First-principles data

Crystal  Symmetry  Theory  Density of states within about 0.2 eV of the Fermi level [states/eV per atom]
WReS4  P-6m2  rVV10  0.651